Simulation summary

formula & symmetry & system & measured & method & remark & result \\
\hline
CoRu$_{2}$Au & P4/mmm & - & - & WC & doubtful & magnetocrystalline anisotropy energy (positive for an easy axis) -0.023 meV atom⁻¹ \\
CaMgCo$_{2}$Si$_{2}$ & P$\bar{3}$m1 & - & - & DFT-PBEsol & - & magnetic moment per atom 0.09 Bohr magnetons per atom \\
CSe2 & P42/mnm & - & - & TASK & - & calculated bandgap 3.27 eV \\
BaSrMgH$_{6}$ & P3m1 & - & - & hybrid DFT (HSE06) & - & elastic stiffness coefficient c$_{33}$ 79.42 GPa; elastic stiffness coefficient c$_{44}$ 34.53 GPa; ν$_{H}$ 0.180; polycrystalline longitudinal sound velocity 4.953 km/s; S-wave velocity of the polycrystalline material 3.094 km/s; Debye temperature derived from elastic moduli 430.8 K \\
rhombohedral BiFeO3 & R3c & +5.4% shear strain between [0001] and [11-20] & BiFeO3 (perovskite): saturation moment per atom = 0.01 μB (in a saturating field, 5 K, weak ferromagnetism of canted antiferromagnet, epitaxial film, SQUID magnetometry) & hybrid DFT (HSE06) & - & magnetic moment per atom 0.00 Bohr magnetons per atom \\
SrAgAl & P$\bar{6}$2m & - & - & vdW-DF2 & - & cell volume per atom 27.4 A^3/atom \\
Nb$_{3}$Mo$_{3}$SnGe & R3 & - & - & hybrid DFT (HSE06) & - & bulk modulus 220 GPa \\
Ba$_{3}$Ge$_{2}$Si$_{2}$ & Immm & pressure: 3 GPa & - & DFT (r2SCAN) & - & density of electronic states g(E) within roughly 0.2 eV on either side of the Fermi level 0.480 states/eV per atom \\
InTi$_{4}$NiSe$_{8}$ & F$\bar{4}$3m & - & - & optB88-vdW & - & density of electronic states g(E) within roughly 0.4 eV on either side of the Fermi level 0.632 states/eV per atom; degree of spin polarisation around E$_{F}$ 30.54 %; largest single-site spin moment (m$_{max}$) 0.431 μ_B \\
RuNi$_{4}$Al$_{5}$ & P4/mmm & under uniaxial strain of +0.75% in the [001] direction & - & SevenNet-l3i5 (machine-learned potential) & - & E$_{strained}$ − E$_{unstrained}$ 0.201 meV atom⁻¹; σ (uniaxial, tension positive) 0.684 GPa \\
Co6PtNi & C2/m & - & - & DFT-PBEsol & - & density of electronic states g(E) within roughly 0.2 eV on either side of the Fermi level 1.057 states/eV per atom; degree of spin polarisation around E$_{F}$ -69.41 %; arithmetic mean of the Voigt and Reuss shear moduli 113.6 GPa; modulus of elasticity (Hill average) 294.7 GPa; largest single-site spin moment (m$_{max}$) 1.740 μ_B; ν$_{H}$ 0.297 \\
Ti$_{3}$AuIn$_{2}$ & P4/mmm & biaxial ε$_{∥}$ = +3%, (001) plane & - & rMS-RPBEl & - & density of electronic states g(E) within roughly 0.2 eV on either side of the Fermi level 0.913 states/eV per atom; E$_{strained}$ − E$_{unstrained}$ 14.54 meV atom⁻¹; mean in-plane stress (negative in compression) 4.054 GPa \\
Sn$_{2}$BeCd$_{3}$Se$_{6}$ & P3m1 & - & - & hybrid DFT (HSE06) & - & mass density 4.977 g/cm³; average nearest-neighbor distance 2.581 Å; unit-cell edge length a 4.186 Å; lattice constant c 23.25 Å; mean bond length between the Sn site and its 4 nearest neighbours 2.927 Å \\
21H-carborundum & - & - & SiC (alpha, wurtzite, P63mc): electron mass = 0.6 m_e (300 K) & hybrid DFT (HSE06) & - & effective mass of electrons 0.47 m_0 \\
NaCrSe$_{2}$ & P$\bar{3}$m1 & - & - & RPA@r2SCAN & doubtful: it includes the strain energy of another functional's geometry & formation enthalpy -1.05 eV atom⁻¹ \\
FeIr8 & I4/mmm & +2% biaxial strain in the (001) plane & - & DFT (r2SCAN) & - & cell volume per atom 14.3 A^3/atom \\